DFT results

## 180° polarization domain wall on the (100) plane of orthorhombic ZrO<sub>2</sub> (space group No. 29, Pca2_1), with the tetragonal pattern reversed and the polar layers in register, strained across the polar axis by 0% along a and +1.5% along b
GGA-PBEsol results
remark: not checked against measurements
wall energy: 259.5 mJ/m²
barrier for the whole wall to move one step (with oxygen crossing the cation plane): 21.9 mJ/m²
change in polarization across the wall (with oxygen crossing the cation plane): 134.2 μC/cm²

## 180° polarization domain wall on the (100) plane of orthorhombic HfO<sub>2</sub> (space group No. 29, Pca2_1), tetragonal pattern unchanged across the wall, polar layers lined up, nonpolar axes a and b strained by 0% and +3%, respectively
r²SCAN+rVV10 results
remark: not checked against measurements
wall energy: 213.1 mJ/m²
barrier for the whole wall to move one step (with oxygen staying in its cation tetrahedron): 128.6 mJ/m²
change in polarization across the wall (with oxygen staying in its cation tetrahedron): 99.9 μC/cm²
expansion across the wall: 4 pm